Simulation summary

crystal & case & method & remark & mean static permittivity & static permittivity normal to the film & static permittivity along a & static permittivity along b & static permittivity along c \\
\hline
anatase (TiO$_2$)_8 containing 1 substitutional Zr at Ti positions & (101) film at +2% biaxial strain, space group P1, the ideal anatase cell's axes, single domain at 0 K and fixed strain & DFT-LDA & the same calculation in r2SCAN+rVV10 missed its lab check; the cell is polar, so this may be a frozen ferroelectric's response & 69.4 & 46.1 & 51.9 & 127 & 29.1 \\